{"formula": "wurtzite CuCl", "sg": "P6₃mc, no. 186", "case": "uniaxially strained by +1.6% along [11̄00]", "xc": "RPBE", "electron band mass [m_e]": 0.25, "lab value": "unstrained CuCl (F-43m): electron mass = 0.43 m_e"}
{"formula": "ordered In₀.₅Al₀.₅Sb", "sg": "P4̄m2, no. 115", "case": "uniaxially strained by +2.4% along [001]", "xc": "r2SCAN", "electron band mass [m_e]": 0.06}
{"formula": "ordered Si₀.₅Ge₂.₅N₄", "sg": "Pm, no. 6", "case": "under +2.25% shear between [010] and [001]", "xc": "PBEsol+D3(BJ)", "electron band mass [m_e]": 0.27}
{"formula": "alpha-SnSe", "sg": "Pnma", "xc": "LDA", "electron band mass [m_e]": 0.14}
{"formula": "ScPO₄", "sg": "I4̄, no. 82", "case": "+2.4% biaxial strain parallel to (001), zero out-of-plane strain", "xc": "PBE", "remark": "doubtful", "electron band mass [m_e]": 8.06}
{"formula": "GeSi7C8", "sg": "R3m", "case": "+1.6% biaxial strain in the (0001) plane", "xc": "GFN1-xTB (tight binding)", "electron band mass [m_e]": 0.58}
{"formula": "Pb₄SSeTe₂", "sg": "C2/m, no. 12", "case": "uniaxially strained by -1.5% along [100]", "xc": "LDA", "remark": "doubtful: the gap is so narrow that the bands may be inverted", "electron band mass [m_e]": 0.10}
{"formula": "Mg₂PBr", "sg": "P6̄m2, no. 187", "xc": "PBE", "electron band mass [m_e]": 0.31}
{"formula": "VTmO₄", "sg": "I4₁/amd, no. 141", "case": "uniaxially strained by -1% along [110]", "xc": "PBE", "remark": "doubtful: the gap is so narrow that the bands may be inverted", "electron band mass [m_e]": 7.19}
{"formula": "TiSn₂Ba₃O₉", "sg": "P4/mmm, no. 123", "xc": "r2SCAN+rVV10", "electron band mass [m_e]": 0.27}
{"formula": "BaCaSn2O6", "sg": "P4mm", "xc": "vdW-DF-cx", "electron band mass [m_e]": 0.16}
{"formula": "SnTi₂PbO₆", "sg": "P4/mmm, no. 123", "xc": "PBEsol", "remark": "doubtful", "electron band mass [m_e]": 0.65}
{"formula": "rutile GeO2", "sg": "P42/mnm", "case": "+1.5% shear strain between [110] and [001]", "xc": "PBE", "electron band mass [m_e]": 0.21}
{"formula": "Ba4PbHf5O15", "sg": "P4/mmm", "xc": "WC", "electron band mass [m_e]": 1.02}
{"formula": "KNaSe", "sg": "P4/nmm", "xc": "PBEsol", "electron band mass [m_e]": 0.28}
{"formula": "TiPbSr₂O₆", "sg": "I4/m, no. 87", "xc": "PBEsol", "electron band mass [m_e]": 0.39}
{"formula": "Sr2HfTiO6", "sg": "P4/mmm", "xc": "PBE", "remark": "doubtful", "electron band mass [m_e]": 0.69}
{"formula": "BiSeI", "sg": "Pnma, no. 62", "case": "keeping the BiSI lattice", "xc": "PBEsol+D3", "remark": "doubtful", "electron band mass [m_e]": 0.23}
{"formula": "ordered Sn₀.₅Ge₀.₅O", "sg": "Cmc2₁, no. 36", "xc": "rev-vdW-DF2", "electron band mass [m_e]": 0.45}
{"formula": "ordered Zr₀.₂₅Hf₀.₇₅O₂", "sg": "P4̄m2, no. 115", "xc": "optB88-vdW", "electron band mass [m_e]": 0.74}
{"formula": "TiAl₂MgO₆", "sg": "P4/mmm, no. 123", "xc": "r2SCAN", "remark": "doubtful", "electron band mass [m_e]": 1.01}
{"formula": "t-HfO₂", "xc": "PBE", "electron band mass [m_e]": 0.82}
{"formula": "In3SbS2Se4", "sg": "Cm", "case": "+1.5% uniaxial strain along [100]", "xc": "PBE+D3(BJ)", "electron band mass [m_e]": 0.13}
{"formula": "SnZrS₃Se", "sg": "P3m1, no. 156", "xc": "LDA", "remark": "doubtful: the gap is so narrow that the bands may be inverted", "electron band mass [m_e]": 0.42}